Simulation summary

## Mg2PdAu4Zn (P4/mmm, no. 123), In substitutional on Au, on 1 of 16 sublattice sites
PBEsol results
remark: doubtful
density of states within about 0.4 eV of the Fermi level: 0.290 states/eV per atom

## LaAgCu (C2/m), (110) surface, 7.7 Å film
r2SCAN results
mean distance to the nearest neighbour: 2.684 Å
distance between the film's outermost nuclei: 6.692 Å
shortest distance between two atoms: 2.469 Å